1. HCl adsorbed on amorphous Al2O3 with 7.2 F per nm², coverage 0.90 per nm², intact: r²SCAN+rVV10 (remark: one small patch, and a learned potential made the glass; the surface is metastable, as it has a lower form; a bond of the surface opens) shortest interfacial Cl-Al bond, adsorbate Cl to substrate Al 2.48 Å, minimum H-bond length, adsorbate Cl-H···F (H···acceptor distance) 1.54 Å, largest change in chlorine-hydrogen bond length on adsorption 0.080 Å